Calculated properties

CaPtPdGa5 (space group Imm2)
functional: SevenNet-l3i5 (machine-learned potential)
enthalpy of formation: -0.58 eV per atom

AgInTe2 (space group I-42d), Be substituting for In, 1 in 8
functional: PET-OMAD-S (machine-learned potential)
substitutional energy: 0.35 eV

SrTa3O6 (space group R3m), neutral Sr vacancy, 50-atom cell
functional: vdW-DF-C09
density of states within about 0.4 eV of the Fermi energy: 0.408 states/eV per atom

Ta2Ru3Al(101) slab (space group P4/mmm), film 11.8 angstroms in thickness
functional: AM05
remark: doubtful: it includes the strain energy of another functional's geometry
surface energy per unit area: 3.35 J/m2